Computed values

When the gas-phase reaction CoCp(CO)(PF3) → CoCp(PF3) + CO is calculated with a collision-limit estimate on PBE0-D3(BJ) (remark: not checked against measurements), the upper-bound log10 k(p→∞) at 200 °C, with k in s⁻¹ is 3.2, the upper-bound log10 k(p→∞) at 300 °C, with k in s⁻¹ is 5.9 and the upper-bound log10 k(p→∞) at 400 °C, with k in s⁻¹ is 7.8.

We ran r²SCAN-D4//PBE0-D3(BJ) on the gas-phase reaction Al(CH3CH(CH2)CH3)2Br → Al(CH3CH(CH2)CH3)(CH3)Br + CH3CHCH2 (remark: the same calculation in ωB97M-V missed its lab check on main-group barriers) and found that its activation enthalpy at 298 K (one step) is 126.3 kJ/mol.

We ran r²SCAN on an O atom (bonded to 2 In and 1 Zn; to 2 In, 1 Ga and 1 Zn without the defect; 3.68 Å from the defect) at interstitial H (charge -1; as H on metal; nearest metals Zn at 1.7 Å, Ga at 1.8 Å, Ga at 3.0 Å, Zn at 3.3 Å and Ga at 3.3 Å) in amorphous phase of InGaZnO$_4$ (3 K/ps quench) (remark: not checked against measurements; a learned potential made the glass; usually not the lowest form at this charge; includes a lasting rearrangement of the glass; without the cell's charged background, about 0.2 eV higher per unit of positive charge; with the core hole its sign may differ) and found that its initial-state O 1s core-level shift (CLS) from the mean O binding energy in the defect-free film is -0.71 eV and its O 1s binding energy shift without final-state effects, relative to the same atom in the absence of the defect is -0.54 eV.

We ran rev-vdW-DF2 on an adlayer of SiCl on the Si termination of Mo$_3$Si(110) (supercell area of 1.35 nm²) and found that its work function Φ at 5.9 nm⁻² is 5.45 eV, its average Bader charge per adsorbate at a coverage of 5.9 nm⁻² is -0.10 e, its work function Φ at 7.4 nm⁻² is 5.46 eV, its average Bader charge per adsorbate at a coverage of 7.4 nm⁻² is -0.08 e, its work function Φ at 8.9 nm⁻² is 5.52 eV and its average Bader charge per adsorbate at a coverage of 8.9 nm⁻² is -0.07 e.

When the gas-phase reaction SeH(tBu) → SeH2 + Me2C=CH2 is calculated with transition-state theory on ωB97M-V//PBE0-D3(BJ) (remark: not checked against measurements; the program warned about an electronic state), the base-10 logarithm of the high-pressure limiting rate constant (in s⁻¹) at 200 °C is -11.7, the base-10 logarithm of the high-pressure limiting rate constant (in s⁻¹) at 300 °C is -7.2 and the base-10 logarithm of the high-pressure limiting rate constant (in s⁻¹) at 400 °C is -4.0.

When an extra Co atom in amorphous HfSiO4 (charge 0, mean over cells' lowest sites) is calculated with r²SCAN (remark: this method missed its lab check; a learned potential made the glass), the separation of the cobalt atom from its closest neighbor is 1.92 Å.

We ran r²SCAN on one additional N atom incorporated in an amorphous Ti$_{42}$Si$_8$N$_{50}$ matrix (average over simulation cells, zero-point energy not included) (remark: not checked against measurements; exchange with the host's own atoms wasn't searched, and may be easier; for H in metallic glasses such barriers are mostly above the measured ones; a learned potential made the glass) and found that its per-atom activation energy of the permeation coefficient with N$_2$ gas as the reference state is 1.01 eV.

We ran r²SCAN+rVV10 on one Al atom on a free-standing 1H-MoTe$_2$ sheet with an O impurity on one Te site of the upper surface (binding site reached from above, in-plane periodic sheet, 63 atoms per cell excluding the adatom) and found that its HOMO energy referenced to vacuum at the atom-bearing face is -4.35 eV and its ε$_{LUMO}$ relative to E$_{vac}$ on the atom's side is -3.97 eV.

We ran DFT-LDA on monoclinic (P21/c) HfO2 with Ti on 12.5% of the cation sites (clamped to the polar phase's (001) plane at 0% biaxial strain, in its own lowest orientation, one quasi-random Hf28Ti4O64 cell) (remark: not checked against measurements) and found that its one third of the trace of the static dielectric tensor at fixed strain is 19.7, its out-of-plane static permittivity at fixed strain, long axis along the film normal and twofold axis in plane is 15.7, its ⟨ε$_∞$⟩ is 5.31, its ε$_{min}$^S (static, smallest principal value) is 15.3, its middle eigenvalue of the static dielectric tensor at fixed strain is 21.4 and its largest principal static ε$_r$ at constant strain is 22.3.

When an In atom (bonded to 6 O; 3.29 Å from the defect) at an O vacancy holding one H (charge +1; as H on metal; the missing O was bonded to 1 In and 3 Zn; nearest metals Zn at 1.7 Å, In at 2.2 Å, Zn at 2.4 Å, Zn at 2.5 Å and In at 3.3 Å) in amorphous In-Zn oxide (In:Zn = 1:1) is calculated with HSE06 on r²SCAN geometries (remark: such values missed their lab check, which had only other elements; a learned potential made the glass), the ¹¹⁵In nuclear quadrupole coupling constant (C_Q) is 220 MHz.

When the reaction Hf(NMe2)4 → Hf(NMe2)3* + NMe2* (Hf(NMe2)4 = tetrakis(dimethylamido)hafnium) at a full inhibitor layer of butylamine (bound by BuNH2 → C4H10N* + ½ H2; 6.1 per nm²) on clean tungsten (110) surface (cell footprint 1.48 nm², gas pressure set to 10 Pa) is calculated with transition-state theory on optB88-vdW//r²SCAN+rVV10 (remark: not checked against measurements; a surface atom is drawn up, over an unknown barrier; from a constrained structure, not a true saddle; the final products' energy is unknown; with estimated vibrations), the log10 of the net rate per site in s⁻¹ at 150 °C, ignoring competing reactions is -111.8, the log10 of the net rate per site in s⁻¹ at 250 °C, ignoring competing reactions is -91.7 and the log10 of the net rate per site in s⁻¹ at 350 °C, ignoring competing reactions is -78.1.

When a surface Si atom (bonded to 3 Si, and to O of the adsorbate; 0.4 Å below the adsorbate-free surface's top heavy atom) beside intact adsorbed CO2 on bare Si(100), with buckled dimers (p(2×2)) (coverage 0.85 per nm²) is calculated with PBEsol ΔSCF on r²SCAN+rVV10 geometries, the Si 2p3/2 binding energy (referenced to the vacuum level of the adsorbate-free surface, calibrated to one measured line) is 104.77 eV and the Si 2p3/2 binding energy shift relative to the substrate peak is 0.43 eV.

When the reaction MoO2Cl2 → MoO2Cl* + Cl* at a full inhibitor layer of benzotriazole (bound by benzotriazole → C6H5N3*; 2.0 per nm²), less one molecule per cell, on clean molybdenum (110) surface (cell footprint 1.54 nm², gas pressure set to 10 Pa) is calculated with transition-state theory on r²SCAN+rVV10 (remark: not checked against measurements; an upper limit; with estimated vibrations), the log10 of the reactive sticking coefficient at 400 °C is 0.0.

We ran transition-state theory on r²SCAN+rVV10 on the reaction N-H* + MoO2Br2 → N-MoO2Br* + HBr at a full inhibitor layer of acetylacetone (enol) (bound by Hacac + NH2* → C5H7O2* + NH3; 3.4 per nm²), less one molecule per cell, on a-Si$_3$N$_4$ with 4.3 NH$_2$/nm² and 4.3 NH/nm² (cell footprint 1.16 nm², gas pressure set to 10 Pa) (remark: not checked against measurements; from a constrained structure, not a true saddle; its edge-sharing tetrahedra may be unusually reactive; one patch of a glass that a learned potential made; the products lie above the transition state; the slab has a lower form; with estimated vibrations) and found that its log10 of the net rate per site in s⁻¹ at 250 °C, ignoring competing reactions is -2.6, its log10 of the net rate per site in s⁻¹ at 400 °C, ignoring competing reactions is -1.7 and its log10 of the net rate per site in s⁻¹ at 550 °C, ignoring competing reactions is -1.2.

We ran scalar-relativistic MP2 on an isolated pair of neutral Li and Ti atoms (lowest electronic state found, spin-unrestricted) (remark: unlike r2SCAN's) and found that its N$_α$ − N$_β$ at R = 0.125 Å is 1, its N$_α$ − N$_β$ at R = 1.1 Å is 1, its N$_α$ − N$_β$ at R = 1.2 Å is 1, its N$_α$ − N$_β$ at R = 1.3 Å is 1 and its N$_α$ − N$_β$ at R = 1.4 Å is 1.

When the gas-phase ligand exchange Zn(CH3)2 + Zn(C2H5)2 → Zn(C2H5)(CH3) + Zn(C2H5)(CH3) is calculated with transition-state theory with Eckart tunneling on ωB97M-V//ωB97X-D3(BJ) (remark: not checked against measurements), the log10(k$_∞$/cm³ molecule⁻¹ s⁻¹) at 100 °C is -16.9, the log10(k$_∞$/cm³ molecule⁻¹ s⁻¹) at 200 °C is -16.4, the log10(k$_∞$/cm³ molecule⁻¹ s⁻¹) at 300 °C is -16.1 and the log10(k$_∞$/cm³ molecule⁻¹ s⁻¹) at 400 °C is -15.8.